Computed values

r²SCAN run on PtSi₃Y₂ (20-21) surface (P6/mmm, #191), outermost layer PtSi₃, subsurface 4 Y finished: work function φ = 3.9 eV
r²SCAN run on FeGa4Al (I4/mcm), (101) surface, ending in half a plane of Ga2Al over Ga, Fe, Ga, Ga2Al and Ga finished: work function φ = 4.4 eV
r²SCAN run on GaNb₅ (001) surface (Cmmm, #65), outermost layer Nb₂Ga, subsurface 3 Nb finished: work function φ = 3.5 eV
r²SCAN run on TbCu4Au (F-43m), (100) surface, ending in half a plane of Au over 2 Cu finished: work function φ = 4.5 eV
r²SCAN run on ferroselite (FeSe₂), (100) surface plane, outermost layer Se, subsurface Fe finished: work function φ = 5.4 eV
r²SCAN run on Al₂Au₂Sn (10-11) surface (P6₃/mmc, #194), outermost layer AlSn, subsurface Au finished: work function φ = 4.3 eV
r²SCAN run on orthorhombic CoTe₂ (010) surface (Pnnm, #58), outermost layer Te, subsurface Co finished: work function φ = 4.7 eV
r²SCAN run on MAB phase AlB₂Mn₂ (010) surface, outermost layer Mn, subsurface B finished: work function φ = 3.6 eV
r²SCAN run on Sr2LaMg9 (R-3m), (01-12) surface, ending in 3 Mg over Sr finished: work function φ = 3.1 eV
r²SCAN run on Sb₃ZnZr₅ (0001) surface (P6₃/mcm, #193), outermost layer Zr₃Sb₃, subsurface Zr₂Zn finished: work function φ = 3.8 eV
r²SCAN run on Sc₁₁Si₁₀ (110) surface (I4/mmm, #139), outermost layer half a plane of Si, subsurface 2 Si and ScSi₂ finished: work function φ = 4.5 eV
r²SCAN run on NiO₆Pt₂ (0001) surface (P-31m, #162), outermost layer Ni, subsurface 3 O finished: work function φ = 5.3 eV
r²SCAN run on B₃Ir₂ (0001) surface (P6₃/mmc, #194), outermost layer Ir, subsurface B finished: work function φ = 4.1 eV
r²SCAN run on CoAl6 (Cmcm), (001) surface, ending in Al over CoAl2 finished: work function φ = 4.3 eV
r²SCAN run on rhombohedral Ni3Se2 (R32), (11-20) surface, ending in 2 Se over 2 Ni finished: work function φ = 5.3 eV
r²SCAN run on Al₃Hf₂ (010) surface (Fdd2, #43), outermost layer half a plane of Hf, subsurface Al finished: work function φ = 4.1 eV
r²SCAN run on Pt₅Sr (10-10) surface (P6/mmm, #191), outermost layer Pt, subsurface 2 Pt finished: work function φ = 5.7 eV
r²SCAN run on NiPt3 (I4/mmm), (112) surface, ending in NiPt3 over NiPt3 finished: work function φ = 5.4 eV
r²SCAN run on η-Cu₂In (21-30) surface (P6₃/mmc, #194), outermost layer CuIn, subsurface CuIn finished: work function φ = 4.3 eV
r²SCAN run on NiSi₂ (111) surface (Fm-3m, #225), outermost layer Si, subsurface Ni finished: work function φ = 4.7 eV; vs experiment: NiSi2 (Fm-3m): work function = 5.03 eV
r²SCAN run on La2Au4GeSi3 (P-4m2), (100) surface, ending in LaAu2GeSi over LaAu2Si2 finished: work function φ = 4.0 eV
r²SCAN run on C₂CoEr (111) surface (Amm2, #38), outermost layer Co, subsurface Er finished: work function φ = 3.3 eV
r²SCAN run on Co₃Pt₅ (001) surface (P4/mmm, #123), outermost layer Pt, subsurface Co, Pt and Co finished: work function φ = 5.2 eV
r²SCAN run on CrP₂ (001) surface (C2/m, #12), outermost layer P, subsurface Cr finished: work function φ = 5.3 eV